{"formula": "Sr2CAs2ClBr", "sg": "Cm", "case": "-0.5% uniaxial strain along [010]", "xc": "GGA-PBEsol", "mean atomic volume [Å3/atom]": 28.4}
{"formula": "RbB3S5", "sg": "P1", "xc": "MACE-MPA-0 (machine-learned potential)", "mean atomic volume [Å3/atom]": 22.6}